DFT results

HSE06 (partly with r2SCAN force constants) + T-matrix and Boltzmann transport run on ZnInGaO4 (R3m, rhombohedral), Ti-on-Zn substitution (TiZn), ordered host, 1×10²⁰ defects per cm³ in charge state +2, at 300 K, within the RTA, excluding free-carrier scattering (remark: the same calculation in r2SCAN missed its lab check on dopants that give free carriers; the defect's scattering is probably a little low; the real, disordered material conducts heat much less well) finished: Λ_ph at 50% cumulative κ_ph = 190 nm